{"compound": "Al₆Sb₄Te₃", "space_group": "Imm2", "method": "HSE06", "calculated smallest valence-to-conduction band separation at the same k-point [eV]": 1.58}
{"compound": "KSrPb₂Hf₂TiTaS₁₂", "space_group": "Pm", "method": "HSE06", "calculated smallest valence-to-conduction band separation at the same k-point [eV]": 1.18}